copper (Fm-3m), substitutional-interstitial Mg-N pair (Mg on the Cu site), supercell of 108 sites, pair distance 2.00 Å, 4 shared host neighbours, N with 5 neighbouring Cu
functional: PBEsol on rescaled r²SCAN geometries
remark: not checked against measurements
E_bind (> 0 attractive, < 0 repulsive): 0.339 eV